Simulation summary

Q: What does transition-state theory on r2SCAN+rVV10 give for trimethylindium adsorbed on a full inhibitor layer of aniline (bound by aniline + OH* → C6H6N* + H2O; 4.5 per nm²) on amorphous Al2O3 with 7.2 OH per nm² (1.11 nm² cell) (remark: not checked against measurements; one patch of a glass that a learned potential made; the slab has a lower form; with estimated vibrations)?
A: The Arrhenius activation energy of molecular desorption (250 °C) is 0.41 eV, the log10 of the prefactor of molecular desorption in s⁻¹ (250 °C) is 16.3, the log10 of the rate constant of molecular desorption in s⁻¹ (150 °C) is 11.4, the log10 of the rate constant of molecular desorption in s⁻¹ (250 °C) is 12.4 and the log10 of the rate constant of molecular desorption in s⁻¹ (350 °C) is 13.0.

Task: estimate the RPBE//r2SCAN+rVV10 result for the reaction CHO2* + H2 → HCOOH + H* at a full inhibitor layer of HCOOH (bound by HCOOH → CHO2* + ½ H2; 5.6 per nm²) on clean TiN(100) (1.78 nm² cell) (remark: r2SCAN+rVV10 missed its lab check on layers' densities and losses).
Answer: reaction energy (from the separated reactants to the adsorbed products) 1.73 eV, reaction energy (from the separated reactants to the separated products) 1.97 eV and desorption energy of the gaseous product 0.24 eV

Q: What does transition-state theory on r2SCAN+rVV10 give for the reaction Ru(EtCp)2 → C14H17Ru* + H* (by C-H scission; Ru(EtCp)2 = bis(ethylcyclopentadienyl)ruthenium) at a full inhibitor layer of imidazole (bound by imidazole → C3H3N2* + ½ H2; 4.4 per nm²), less one molecule per cell, on bare Ru(0001) (1.57 nm² cell, gas at 10 Pa) (remark: not checked against measurements; with estimated vibrations)?
A: The Arrhenius activation energy of the reaction from the adsorbed state (250 °C) is 0.30 eV, the log10 of the prefactor of the reaction from the adsorbed state in s⁻¹ (250 °C) is 12.8, the log10 of the rate constant of the reaction from the adsorbed state in s⁻¹ (250 °C) is 9.9 and the log10 of the reaction probability per collision (250 °C) is -0.1.

Task: estimate the transition-state theory on rev-vdW-DF2//r2SCAN+rVV10 result for the reaction Co(CO)3(NO) → Co(CO)2(NO)* + CO at a full inhibitor layer of (dimethylamino)trimethylsilane (bound by SiMe3(NMe2) + H* → SiC3H9* + C2H7N; 2.8 per nm²), less one molecule per cell, on amorphous SiO2 with 4.1 OH per nm² (1.45 nm² cell, gas at 10 Pa) (remark: not checked against measurements; from a constrained structure, not a true saddle; one patch of a glass that a learned potential made; the slab has a lower form; with estimated vibrations).
Answer: Arrhenius activation energy of the reaction from the adsorbed state (250 °C) 1.53 eV, log10 of the rate constant of the reaction from the adsorbed state in s⁻¹ (250 °C) -1.2, log10 of the reverse rate constant in s⁻¹ (250 °C) 10.0 and log10 of the reaction probability per collision (250 °C) -14.7

Q: What does rev-vdW-DF2//r2SCAN+rVV10 give for the reaction Ru(acac)2(CO)2 → Ru(acac)(CO)2* + acac* (Ru(acac)2(CO)2 = bis(acetylacetonato)dicarbonylruthenium) on bare copper(111) (1.48 nm² cell) (remark: r2SCAN+rVV10 missed its lab check on barriers; a higher saddle may lie on the way; the adsorbed molecule has a nearly broken bond)?
A: The activation barrier (from the adsorbed state) is 0.23 eV.

Q: What does transition-state theory on HSE06-D3(BJ)//r2SCAN+rVV10 give for H2 adsorbed on amorphous WO3 with 4.1 OH per nm² (a model of tungsten's native oxide), carrying the product of O-H* + Ru(dmpd)2 → O-Ru(dmpd)* + Hdmpd (1.46 nm² cell, gas at 10 Pa) (remark: not checked against measurements; one patch of a glass that a learned potential made; the precursor's own reaction is doubtful)?
A: The log10 of the equilibrium fractional coverage by the intact molecule, ignoring reactions (250 °C) is -5.7.

Q: What does transition-state theory on r2SCAN+rVV10 give for the reaction O-H* + Si(nPr)Cl3 → O-Si(nPr)Cl2* + HCl (Si(nPr)Cl3 = trichloro(propyl)silane) on amorphous HfO₂ film surface with an areal OH density of 6.7/nm² (1.19 nm² cell, gas at 10 Pa) (remark: this method missed its lab check on sticking probabilities; a higher saddle may lie on the way; includes a rearrangement of the surface; one patch of a glass that a learned potential made; other bonds change too; the saddle may be that of another motion)?
A: The log10 of the net rate per site in s⁻¹, ignoring competing reactions (150 °C) is 3.4, the log10 of the net rate per site in s⁻¹, ignoring competing reactions (250 °C) is 2.5, the log10 of the net rate per site in s⁻¹, ignoring competing reactions (350 °C) is 1.8 and the log10 of the net rate per site in s⁻¹, ignoring competing reactions (450 °C) is 1.4.

Task: estimate the rev-vdW-DF2//r2SCAN+rVV10 result for the reaction CoCp2 → C10H9Co* + H* (by C-H scission; CoCp2 = bis(cyclopentadienyl)cobalt) at a full inhibitor layer of butanethiol (bound by BuSH → C4H9S* + ½ H2; 6.1 per nm²), less one molecule per cell, on bare cobalt(0001) (1.47 nm² cell) (remark: not checked against measurements; a higher saddle may lie on the way; an unconfirmed saddle; its electronic state is in doubt).
Answer: activation barrier (from the adsorbed state) 1.31 eV

Task: estimate the transition-state theory on rev-vdW-DF2//r2SCAN+rVV10 result for the reaction Si-H* + HfCp(NMe2)3 → Si-Hf(C5H5)(NMe2)2* + HNMe2 (HfCp(NMe2)3 = (cyclopentadienyl)tris(dimethylamido)hafnium) on Si(110), with one H on each top Si atom (1.25 nm² cell, gas at 10 Pa) (remark: this method missed its lab check on sticking probabilities; a higher saddle may lie on the way).
Answer: Arrhenius activation energy of the reaction from the adsorbed state (250 °C) 0.65 eV, log10 of the rate constant of the reaction from the adsorbed state in s⁻¹ (250 °C) 6.2 and log10 of the reaction probability per collision (250 °C) -8.2

Q: What does transition-state theory on optB88-vdW//r2SCAN+rVV10 give for bis(ethylcyclopentadienyl)ruthenium adsorbed on a full inhibitor layer of pinacolborane (bound by HBpin + H* → BC6H12O2* + H2; 1.7 per nm²) on NH₂/NH-terminated amorphous Si₃N₄ (4.3 NH₂/nm², 4.3 NH/nm²) (1.16 nm² cell, gas at 10 Pa) (remark: not checked against measurements; one patch of a glass that a learned potential made; the slab has a lower form; with estimated vibrations)?
A: The log10 of the equilibrium fractional coverage by the intact molecule, ignoring reactions (250 °C) is -5.7.

Task: estimate the transition-state theory on rev-vdW-DF2//r2SCAN+rVV10 result for the reaction [C8H20NSi]* + HfCl4 → Cl* + [C8H20NSi]HfCl3* at a full inhibitor layer of (tert-butyl)(dimethylamino)dimethylsilane (bound by SiMe2(tBu)(NMe2) → SiC8H20N* + ½ H2; 2.0 per nm²) on bare tungsten(110) (1.48 nm² cell, gas at 10 Pa) (remark: not checked against measurements; an unconfirmed saddle; the product can fall back, so it assumes a further step that takes 1 s; with estimated vibrations).
Answer: log10 of the net rate per site in s⁻¹, ignoring competing reactions (150 °C) -21.5, log10 of the net rate per site in s⁻¹, ignoring competing reactions (250 °C) -20.0 and log10 of the net rate per site in s⁻¹, ignoring competing reactions (350 °C) -19.0

Q: What does transition-state theory on r2SCAN+rVV10 give for the reaction O-H* + Hf(NMe2)4 → O-Hf(NMe2)3* + HNMe2 (Hf(NMe2)4 = tetrakis(dimethylamido)hafnium) at a full inhibitor layer of (dimethylamino)trimethylsilane (bound by SiMe3(NMe2) + H* → SiC3H9* + C2H7N; 2.8 per nm²), less one molecule per cell, on hydroxylated wurtzite ZnO(0001), with 5.6 bridging OH per nm² (1.44 nm² cell, gas at 10 Pa) (remark: not checked against measurements; other bonds change too; the polar slab has an unscreened field; with estimated vibrations)?
A: The log10 of the net rate per site in s⁻¹, ignoring competing reactions (150 °C) is 4.1, the log10 of the net rate per site in s⁻¹, ignoring competing reactions (250 °C) is 4.0 and the log10 of the net rate per site in s⁻¹, ignoring competing reactions (350 °C) is 2.7.

Task: estimate the rev-vdW-DF2//r2SCAN+rVV10 result for the reaction MoO2Cl2 → MoO2Cl* + Cl* at a full inhibitor layer of acetic acid (bound by AcOH → C2H3O2* + ½ H2; 7.2 per nm²), less one molecule per cell, on bare platinum(111) (1.67 nm² cell) (remark: not checked against measurements; an inhibitor lifts off the surface, over an unknown barrier; includes a rearrangement of the surface; the inhibitors move aside, over an unknown barrier; the top may be a constrained point on the way into the layer).
Answer: transition-state energy (relative to the separated reactants) -0.27 eV and shift of the transition-state energy by the inhibitor (inhibited less uninhibited surface, each at its best site) 0.82 eV

Q: What does transition-state theory on r2SCAN+rVV10 give for tricarbonyl(trimethylenemethane)ruthenium adsorbed on a full inhibitor layer of aniline (bound by aniline + OH* → C6H6N* + H2O; 3.6 per nm²) on OH-covered wurtzite CoO(0001) (5.7 bridging OH/nm²) as a model for the native oxide on Co (1.40 nm² cell) (remark: not checked against measurements; with estimated vibrations)?
A: The Arrhenius activation energy of molecular desorption (250 °C) is 0.58 eV, the log10 of the prefactor of molecular desorption in s⁻¹ (250 °C) is 17.6, the log10 of the rate constant of molecular desorption in s⁻¹ (150 °C) is 10.6, the log10 of the rate constant of molecular desorption in s⁻¹ (250 °C) is 12.0 and the log10 of the rate constant of molecular desorption in s⁻¹ (350 °C) is 12.9.

Task: estimate the transition-state theory on optB88-vdW//r2SCAN+rVV10 result for the reaction [C4H9S]* + Al(iBu)3 → iBu* + [C4H9S]Al(iBu)2 (Al(iBu)3 = triisobutylaluminium) at a full inhibitor layer of butanethiol (bound by BuSH → C4H9S* + ½ H2; 5.9 per nm²) on bare molybdenum(110) (1.54 nm² cell, gas at 10 Pa) (remark: not checked against measurements; an inhibitor lifts off the surface, over an unknown barrier; from a constrained structure, not a true saddle; with estimated vibrations).
Answer: log10 of the rate constant of the reaction from the adsorbed state in s⁻¹ (250 °C) -46.3

Task: estimate the transition-state theory on rev-vdW-DF2//r2SCAN+rVV10 result for the reaction BuSH → SH* + C4H9* (BuSH = butanethiol) on bare TaN(100) (cubic, distorted) (1.54 nm² cell, gas at 10 Pa) (remark: this method missed its lab check on sticking probabilities; a structure isn't fully relaxed; its electronic state is in doubt; the ideal slab's distortion is peculiar to this cell; with estimated vibrations).
Answer: log10 of the rate constant of the reaction from the adsorbed state in s⁻¹ (250 °C) 5.4